amorphous Si$_3$N$_4$ with surface densities of 4.3 NH$_2$ and 4.3 NH per nm², reaction N-H* + Mn(EtCp)2 → N-Mn(EtCp)* + EtCpH (Mn(EtCp)2 = bis(ethylcyclopentadienyl)manganese), 1.16 nm² supercell | r2SCAN+rVV10 (remark: one patch of a glass that a learned potential made; the slab has a lower form) | Bader net atomic charge of the reacting N at the saddle point: -1.70 e | Bader net atomic charge of the reacting H at the saddle point: 0.37 e | Bader net atomic charge of the reacting Mn at the saddle point: 1.35 e